RPBE run on hafnium at the Σ9 (114)[1-10] symmetric tilt grain boundary in bcc molybdenum, 0.84 nm² per solute atom (remark: only its sign in r2SCAN was checked against measurements) finished: Rice-Wang strengthening energy per solute atom (positive = strengthening, negative = embrittling), solute in its most stable site on either fracture surface = 0.46 eV